Simulation summary

a-SiC:H with 42 at.% H (modeled as Si₄₀C₄₄H₆₀), reaction Si-CH3 + H2O → Si-OH + CH4 of one molecule with one Si-CH3 bond, at the bond with the lowest transition state found
functional: rev-vdW-DF2 on r2SCAN+rVV10 geometries
remark: barely checked against measurements; the glass is a bond-switching model; probably about 0.2 eV too low, to judge by coupled cluster on molecules
activation barrier (from the molecule's lowest state beside the bond): 1.59 eV

otherwise H-covered 4H-SiC(0001) with bilayer steps, reaction Cl* + H* → HCl(g) (recombinative desorption) at an atom of a step's edge and a top atom bonded to it (C-Cl and Si-H), 2.62 nm² cell
functional: r2SCAN+rVV10
remark: this method missed its lab check on barriers; a higher saddle may lie on the way; a lower path may exist; other bonds change too; the saddle covers only part of the step; the surface rearranged as it relaxed
activation barrier: 2.51 eV
overall barrier (largest rise from any state to a later one, desorption included): 4.07 eV

β-phase Si₃N₄(0001) with mixed surface termination, 6.0 NH₂ plus 6.0 NH per nm², etch step (*N)2(*NH)SiF + H2O(g) + H2O(g) → (*N)2SiF(OH)···*NH2 + H2O(g) (H2O adding across the Si-N back bond (to *NH), with a second H2O as the proton's relay), 1.50 nm² cell
functional: HSE06-D3(BJ)//r2SCAN+rVV10
remark: r2SCAN+rVV10 missed its lab check on barriers; a lower path may exist
activation barrier (from the adsorbed state): 1.83 eV
transition-state energy (relative to the separated reactants): 0.91 eV
reverse barrier (from the adsorbed products): 0.70 eV

amorphous SiO₂ surface bearing 4.1 OH groups per nm², reaction OH* + EtOH → OEt* + H2O (EtOH = ethanol), 1.45 nm² cell
functional: optB88-vdW//r2SCAN+rVV10
remark: r2SCAN+rVV10 missed its lab check on barriers; a higher saddle may lie on the way; one patch of a glass that a learned potential made; the saddle covers only part of the step; the slab has a lower form
activation barrier (from the adsorbed state): 1.42 eV
transition-state energy (relative to the separated reactants): 0.32 eV